Simulation summary

compound  space group  case  functional  remark  result
Mg4PdAg2  R-3m  Hg substituting for Ag, 1 in 8  HSEsol  -  DOS within ~0.4 eV of E_F 0.274 states/eV per atom
InGaB2N4  I-42m  neutral indium vacancy defect, 32-atom cell, from the pure elements  PET-OMat-S (machine-learned potential)  -  formation energy 2.65 eV
KTlCdSnTe4  I222  -  HSE06 hybrid DFT  -  a-axis length 7.349 Å; b-axis lattice constant 8.633 Å; lattice parameter c 8.706 Å; density 5.923 g/cm^3; average nearest-neighbor distance 3.003 Å; shortest interatomic distance 2.770 Å
(11-20) intermetallic Co3Ag3Cu surface  R3m  6.7 Å film  DFT-LDA  -  work function 4.41 eV
intermetallic Ta4TiWMo10  Cmmm  -  DFT (PBEsol)  -  bulk modulus K 255 GPa
(110) Ca2Ge3O8 surface  C2/m  15.4 Å film  HISS  -  ionization potential 8.57 eV
intermetallic CaZrIr2  P4/mmm  -  DFT (PBEsol)  -  E_form -0.60 eV/atom
Ga2MnWO8  Cmmm  neutral H interstitial, 24-atom cell  r2SCAN meta-GGA  -  calculated largest energy gap near the Fermi level 0.870 eV; calculated HOMO-LUMO gap 0.332 eV
(11-20) Ga2Al2P3As surface  P3m1  7.8 Å film  DFT (PBEsol)  -  surface energy 0.77 J m⁻²
strontium magnesium germanide SrMgGe  Pnma  (001) surface plane, 16.9 Å film  r2SCAN+D3(BJ)  -  calculated direct band gap 0.182 eV
Ba2CuP2O8  -  (001) film, about 13 Å thick, with Se for the outermost O  HISS  -  calculated band-gap energy 0.60 eV
In3Te2  R-3m  (11-20) surface, 8.6 Å film  DFT (PBEsol)  -  average nearest-neighbor distance 2.969 Å; extent of the slab's atomic coordinates along the surface normal 6.911 Å; shortest interatomic distance 2.921 Å
Sr4Sn2SbP3  Cm  -  DFT (PBEsol)  -  mixing energy relative to Sr2SnSb2 and Sr2SnP2 in the Cmc21 structure 12.65 meV atom⁻¹
Rb2ScSbTe4  P2/m  -  r2SCAN meta-GGA  -  E_form -1.05 eV/atom
hafnium zirconium titanium sulfide HfZrTiS6  P3m1  nitrogen atom occupying a sulfur lattice site (site 1 of 6), 1 in 24  HSE06+D3(BJ)  doubtful: it includes the strain energy of another functional's geometry  substitution energy 2.17 eV
ScBi2S4Br  C2/m  neutral bismuth vacancy defect, 48-atom cell  PBEsol+SOC  -  total spin magnetic moment of the cell 1.002 Bohr magnetons; maximum on-site orbital magnetic moment (absolute value) 0.003 Bohr magnetons